Calculated properties

amorphous InGaZnO₄ generated with a cooling rate of 270 K/ps, H atom (of a hydroxyl; nearest O at 1.048 and 1.47 Å; its O has In at 2.17 Å (which has 6 O), In at 2.19 Å (3 O)) at interstitial H (charge -1; as a hydroxyl; nearest metals Ga at 2.2 Å, In at 2.6 Å, In at 2.6 Å, Zn at 2.9 Å and In at 3.4 Å); LAK on r2SCAN geometries (remark: such values missed their lab check, which had only other elements; a learned potential made the glass; it may ionize in a larger cell; metals trap two of the electrons, and in HSE06 such forms are almost never as stable as charge +1); quadrupole coupling C_Q of ²H: 0.100 MHz; field-gradient asymmetry η: 0.26